* cubic CdMg3Te4 (P-43m), Fe replacing Mg (Fe(Mg)), alloy with an ordered atomic arrangement: DFT-HSE06 distance from the Fe atom to its nearest neighbour, Te (charge 0) 2.71 Å, displacement of the Fe atom from the lattice site (charge 0) 0.01 Å, distance from the Fe atom to its nearest neighbour, Te (charge -1) 2.68 Å, displacement of the Fe atom from the lattice site (charge -1) 0.01 Å